r2SCAN+rVV10 predicts that the ligand transfer O* + SF4 → O-SF3* + F*, which hands F to a top Zn atom (originally bonded to 3 O) on bare wurtzite ZnO(10-10) (1.34 nm² cell) has a F-Zn separation at the saddle point (bond formed in the reaction) of 2.69 Å, a S-O separation at the saddle point (bond formed in the reaction) of 1.76 Å, a r(S-F) at the TS, bond broken of 2.32 Å and a lower bound for the TS imaginary mode (magnitude) of 65 1/cm.